Simulation summary

[PBEsol+D3(BJ)] In3GaAl2As5P [Cm]: me* = 0.04 m_0
[PBEsol] half-Heusler TiPtGe, strained +3.6% in shear between [001] and [110] (remark: doubtful): me* = 0.55 m_0
[MGGAC] C17H22O5S [P1], at a pressure of 6 GPa (remark: doubtful): me* = 7.33 m_0
[PBEsol] cadmium mercury zinc sulfide (CdHg2Zn2S5) [R3m], at a pressure of 4 GPa: me* = 0.07 m_0
[SCAN] Na3Ba3As2Bi [P-62m], at a pressure of 4.5 GPa: me* = 0.27 m_0
[HSE06+D3] C3H12GaN [R3m]: me* = 2.67 m_0
[r2SCAN] lanthanum tin bismuth oxide (LaSn2BiO6) [R-3]: me* = 0.84 m_0
[r2SCAN] Cs-Na-Tl-Bi compound CsNaTlBi [R3m] (remark: doubtful): me* = 0.28 m_0
[rVV10] C28H10F8Te4 [P2_1/c]: me* = 2.82 m_0
[PBEsol] Cs4Ca4AsPSb2 [Ama2]: me* = 0.24 m_0
[r2SCAN+D3(BJ)] WCl6 [R-3], at 1.5 GPa (remark: doubtful): me* = 0.96 m_0
[TM] Mg2Al2Se5 [P-3m1], +4.5% shear strain between [1-100] and [0001]: me* = 0.21 m_0
[r2SCAN+D3(BJ)] C10H10Cl2CdN6O2 [P-1] (remark: doubtful): me* = 4.38 m_0
[HLE16] Li2C2N2SeS [Pm] (remark: doubtful): me* = 2.70 m_0
[LDA] AlGaS2Se [Cm] (remark: doubtful): me* = 0.21 m_0
[rVV10] C4H7BrINS2 [Cc] (remark: doubtful): me* = 6.70 m_0
[rMS-RPBEl] aluminum tin telluride (AlSnTe3) [P-31m], same cell size and shape as AlGeTe3 (remark: doubtful): me* = 0.37 m_0
[r2SCAN] magnesium zinc mercury telluride (Mg2ZnHgTe4) [Aem2]: me* = 0.15 m_0
[MS-B86bl] Ga2Al4AsSb5 [Pmm2]: me* = 0.14 m_0
[PBEsol] barium zinc tungsten oxide (Ba2ZnWO6) [Fm-3m]: me* = 1.44 m_0
[vdW-DF-C09] Li3NbS2Se2 [Cmm2]: me* = 1.68 m_0
[PBEsol] ordered Ge0.5Si0.5O2 [Fdd2], +3% uniaxial strain parallel to [001]: me* = 0.50 m_0
[SG4] LiHg2TlS4 [I-42m]: me* = 0.10 m_0
[TPSS] RbClF [I4/mmm]: me* = 1.75 m_0